Q: What does rSCAN give for rhombohedral ScAuS2 [No. 160] (remark: doubtful: it includes the strain energy of another functional's geometry)?
A: The energy difference ΔE with respect to the R-3m phase is 123.8 meV atom⁻¹.